{"compound": "polar o-HfO₂ (011) (bulk Pmn2_1, free-standing slab, 5 cation layers)", "system": "indexed on a 3.4 × 5.1 × 3.8 Å cell, at -1.5% biaxial strain, bare, faces named by its polarization as cut", "method": "r²SCAN+rVV10", "remark": "not checked against measurements; the film left that phase as it relaxed, and what it became depends on the search", "excess stress per face along the cell's 6.71 Å edge (positive if tensile) [N/m]": 5.61, "excess stress per face perpendicular to the cell's 6.71 Å edge (positive if tensile) [N/m]": 0.17, "magnitude of the shear excess stress per face along the cell's 6.71 Å edge [N/m]": 1.83}